DFT results

[PBE+D4] Bi3Te2Se [#156], neutral Bi vacancy (site 2 of 6), 36-atom cell, μ_i = μ_i(pure element) (remark: doubtful: it includes the strain energy of another functional's geometry): E_form = 1.92 eV